Simulation summary

Compound; Symmetry; Method; Remark; Result
Cd7ZnS4Se3Te; Pm, monoclinic; PET-OMAD-S (machine-learned potential); -; "polycrystalline shear modulus in the Voigt-Reuss-Hill approximation 16.43 GPa; Hill Young's modulus EH 44.82 GPa; frequency of the highest optical mode at Γ in the computed cell 297.4 cm⁻¹; energy relative to the composition-weighted average of Cd8S4Se3Te and Zn8S4Se3Te in their Pm forms -3.027 meV per atom"
MnPd4Zn; P21/m; MACE-MPA-0 (machine-learned potential); not the ground state; "polycrystalline shear modulus in the Voigt-Reuss-Hill approximation 45.67 GPa; Hill Young's modulus EH 123.3 GPa; Hill-averaged Poisson ratio 0.350; polycrystalline longitudinal elastic wave velocity vl 4.451 km s⁻¹; polycrystalline transverse sound velocity 2.137 km s⁻¹; elastic Debye temperature θD 289.4 K"
Mg2TiGeO6; R3; rigid-ion Morse (force field); -; "polycrystalline shear modulus in the Voigt-Reuss-Hill approximation 84.60 GPa; Hill Young's modulus EH 218.7 GPa; frequency of the highest optical mode at Γ in the computed cell 830.8 cm⁻¹; energy relative to the composition-weighted average of MgTiO3 and MgGeO3 in their R-3 forms 3.220 meV per atom; Hill-averaged Poisson ratio 0.292; polycrystalline longitudinal elastic wave velocity vl 8.190 km s⁻¹"
InGaAl2As2Sb2; Fmm2; PBE; -; "polycrystalline shear modulus in the Voigt-Reuss-Hill approximation 29.98 GPa; Hill Young's modulus EH 75.35 GPa; frequency of the highest optical mode at Γ in the computed cell 323.1 cm⁻¹; energy relative to the composition-weighted average of GaAlAsSb and InAlAsSb in their Pmm2 forms -0.589 meV per atom"
AlCuAg2; I-4m2, tetragonal; EAM (force field); -; "polycrystalline shear modulus in the Voigt-Reuss-Hill approximation 37.74 GPa; Hill Young's modulus EH 102.7 GPa; elastic stiffness coefficient c11 151.8 GPa; elastic stiffness coefficient c12 111.8 GPa; elastic stiffness coefficient c13 107.0 GPa; elastic stiffness coefficient c33 154.2 GPa"
Fe2RhCo; Cmcm; MACE-MPA-0 (machine-learned potential); -; "polycrystalline shear modulus in the Voigt-Reuss-Hill approximation 83.20 GPa; Hill Young's modulus EH 220.2 GPa"
In2SiGeO7; Cm; SevenNet-l3i5+D3(BJ) (machine-learned potential); -; "polycrystalline shear modulus in the Voigt-Reuss-Hill approximation 50.45 GPa; Hill Young's modulus EH 133.9 GPa; frequency of the highest optical mode at Γ in the computed cell 1043 cm⁻¹; energy relative to the composition-weighted average of In2Si2O7 and In2Ge2O7 in their C2/m forms 3.190 meV per atom; Hill-averaged Poisson ratio 0.327; polycrystalline longitudinal elastic wave velocity vl 6.107 km s⁻¹"
SnSiO4; Pmmm, orthorhombic; SevenNet-0 (machine-learned potential); -; "polycrystalline shear modulus in the Voigt-Reuss-Hill approximation 108.5 GPa; Hill Young's modulus EH 279.5 GPa; Hill-averaged Poisson ratio 0.288; polycrystalline longitudinal elastic wave velocity vl 8.039 km s⁻¹; polycrystalline transverse sound velocity 4.389 km s⁻¹; elastic Debye temperature θD 668.6 K"
ZnMgBr4; C2/m, monoclinic; PBE+D3(BJ); -; "polycrystalline shear modulus in the Voigt-Reuss-Hill approximation 11.18 GPa; Hill Young's modulus EH 28.57 GPa; Hill-averaged Poisson ratio 0.278"
TaRb3O8; I-42m, tetragonal; MACE-MPA-0 (machine-learned potential); -; "polycrystalline shear modulus in the Voigt-Reuss-Hill approximation 16.51 GPa; Hill Young's modulus EH 43.15 GPa; elastic stiffness coefficient c11 68.22 GPa; elastic stiffness coefficient c12 27.51 GPa; elastic stiffness coefficient c13 24.18 GPa; elastic stiffness coefficient c33 51.51 GPa"
Rh4SrBaGe4; C2/m, monoclinic; MACE-MPA-0 (machine-learned potential); -; "polycrystalline shear modulus in the Voigt-Reuss-Hill approximation 34.50 GPa; Hill Young's modulus EH 86.82 GPa; Hill-averaged Poisson ratio 0.258; polycrystalline longitudinal elastic wave velocity vl 3.789 km s⁻¹; polycrystalline transverse sound velocity 2.163 km s⁻¹; elastic Debye temperature θD 259.9 K"
Si5C3; P-43m, cubic; r2SCAN+rVV10; -; "polycrystalline shear modulus in the Voigt-Reuss-Hill approximation 133.2 GPa; Hill Young's modulus EH 317.0 GPa; elastic stiffness coefficient c11 302.6 GPa; elastic stiffness coefficient c12 104.7 GPa; elastic stiffness coefficient c44 162.4 GPa; Hill-averaged Poisson ratio 0.190"